DFT results

We ran ωB97M-V//ωB97X-D3(BJ) on gaseous Zn(NHtBu) (name: (tert-butylamido)zinc) and found that its Zn 4s character of the orbital vacated on vertical ionization is 51 % and its N 2p character of the orbital vacated on vertical ionization is 29 %.